Calculations on orthorhombic MnCuAl (Imma, No. 74) with r2SCAN meta-GGA yield a bulk modulus of 110 GPa.